Formula & System & Theory & Remark & Nearest-neighbour Ar–Se distance, charge state +2 [angstrom] \\
\hline
alpha-arsenic triselenide & interstitial Ar & HSE & the guest may have taken a host atom's site & 3.28 \\